formula  space group  theory  heat of formation [eV/atom]
Ba2AgO4  I4/mmm  SevenNet-l3i5 (machine-learned potential)  -1.55